Computed values

Task: estimate the r2SCAN+rVV10 result for a loss peak (mostly the Si-O stretch of O bonded to Hf and Si) in the infrared difference spectrum (after less before, reacting groups only, field normal to the surface, 20 cm-1 line width) of the step (O)2Hf(NEtMe)2* + H2O → (O)2Hf(NEtMe)(OH)* + HNEtMe (earlier: Hf(NEtMe)4 binds at O-H and loses NEtMe as HNEtMe, then the grafted group loses NEtMe as HNEtMe to another O-H) on amorphous SiO2 slab bearing 4.1 OH per square nanometer of surface (1.5 nm² cell) (remark: not checked against measurements; one small patch, and a learned potential made the glass; the product may have lower forms).
Answer: equivalent single-line IR intensity of the bleach (peak-height basis, per cell) 43 km/mol